{"compound": "orthorhombic ScGa2AlN4", "space_group": "Pmm2", "method": "r2SCAN+rVV10", "remark": "doubtful", "hole effective mass (harmonic mean over directions) [m0]": 1.351}